Computed values

Compound	System	Theory	Remark	Lower limit of log10(uptake rate on TiN(100) / uptake rate on SiO₂) at 150 °C	Lower limit of log10(uptake rate on TiN(100) / uptake rate on SiO₂) at 250 °C	Lower limit of log10(uptake rate on TiN(100) / uptake rate on SiO₂) at 350 °C	Upper end of the estimated range of log10 of the TiN(100)-to-SiO₂ uptake rate ratio at 150 °C	Upper end of the estimated range of log10 of the TiN(100)-to-SiO₂ uptake rate ratio at 250 °C	Upper end of the estimated range of log10 of the TiN(100)-to-SiO₂ uptake rate ratio at 350 °C
bare TiN(100) against amorphous SiO₂ terminated by 4.1 OH per nm²	initial uptake of bis(ethylbenzene)molybdenum after the inhibitor pyridine (100 Pa; a layer with a one-molecule gap in each cell wherever it stays), P_prec = 10 Pa	transition-state theory on rev-vdW-DF2//r2SCAN+rVV10 (no better than guessing on published processes)	this method missed its lab check on sticking probabilities; first steps on ideal surfaces, not a film's selectivity; one patch of a glass that a learned potential made; the limits are for a further step that takes 1 s or no time; the slab has a lower form; this approach missed its lab check on selectivity; uptake on SiO2 is rough; uptake on TiN(100) is rough	-17.0	-13.8	-11.5	-14.7	-9.2	-5.5